1. (101)-oriented alpha-cristobalite SiO₂ with 4.9 Q3 Si-OH surface sites per nm², band of the O-H stretch of OH bonded to Zr (the 2nd highest in wavenumber of 3 such; one mode per cell) at the reacting site before the step Zr-O-H* + Hf(NMe2)4 → Zr-O-Hf(NMe2)3* + HNMe2 (earlier: ZrCl4 binds at O-H and loses Cl as HCl, then H2O replaces the grafted group's Cl with OH, releasing HCl (three times)), cell covering 1.6 square nanometres: rev-vdW-DF2 (remark: not checked against measurements) infrared intensity per cell for polarization perpendicular to the surface 0.6 km/mol